Simulation summary

With r2SCAN, we obtain for SrPdGaSi2 [I-4m2, no. 119] a Fermi-level density of states of 0.23 per eV per atom.

Calculations on Ba5In2Bi [I4/mcm, no. 140] with r2SCAN yield a Fermi-level density of states of 0.52 per eV per atom.

Calculations on Ca2Au3Al [Cm, no. 8] with r2SCAN yield a Fermi-level density of states of 0.50 per eV per atom.

Calculations on Sr2CaZn9 [R-3m] with r2SCAN yield a Fermi-level density of states of 0.43 per eV per atom.

Calculations on CsRb4NaBi2 [P-6m2, no. 187] with r2SCAN+rVV10 yield a Fermi-level density of states of 0.091 per eV per atom.

Calculations on ScAu6Zn6 [Immm, no. 71] with r2SCAN yield a Fermi-level density of states of 0.34 per eV per atom.

With r2SCAN, we obtain for AuInSn [P-1, no. 2] a Fermi-level density of states of 0.29 per eV per atom.

Calculations on Ta3VGe2C2 [P3m1, no. 156] with r2SCAN yield a Fermi-level density of states of 0.35 per eV per atom.

Calculations on Ba2Pd6AuSi [C2/m, no. 12] with r2SCAN yield a Fermi-level density of states of 0.32 per eV per atom.

With r2SCAN, we obtain for MnP3 [Pnma] a Fermi-level density of states of 0.40 per eV per atom.

Calculations on Er2Ni3B6 [Cmmm] with r2SCAN yield a Fermi-level density of states of 0.33 per eV per atom.

Calculations on Nb4Zn [C2/m, no. 12] with r2SCAN yield a Fermi-level density of states of 0.96 per eV per atom.

With r2SCAN, we obtain for Ti3Sb [I4/mcm] a Fermi-level density of states of 0.72 per eV per atom.

With r2SCAN, we obtain for CaSn [Cmcm, no. 63] a Fermi-level density of states of 0.39 per eV per atom.

Calculations on HfZr3C2Sb2 [P3m1, no. 156] with r2SCAN yield a Fermi-level density of states of 0.48 per eV per atom.

With r2SCAN, we obtain for FeCo5 [P-62m, no. 189] a Fermi-level density of states of 1.13 per eV per atom.